compound & space group & method & remark & formation energy referenced to the R-3m phases of GeTe and GeSe [meV/atom] \\
\hline
Ge$_4$TeSe$_3$ & R-3m & LDA & doubtful: it includes the strain energy of another functional's geometry & 5.981 \\